First-principles data

We ran DFT-PBE on the GeSi$_2$N$_4$(010) surface (No. 11) (film 7.5 angstroms in thickness) and found that its electron affinity is 4.8 eV.